Calculated properties

ScHfC (space group #59) was studied in r²SCAN, where its density of states at the Fermi energy equals 0.62 per eV per atom.

ScPt$_{2}$In (space group #123) was studied in r²SCAN, where its density of states at the Fermi energy equals 0.41 per eV per atom.

Within r²SCAN, TiPd$_{4}$Cu$_{5}$ (space group #2) is found to have a density of states at the Fermi energy of 0.41 per eV per atom.

Within r²SCAN, LaRu (space group Pnma) is found to have a density of states at the Fermi energy of 0.52 per eV per atom.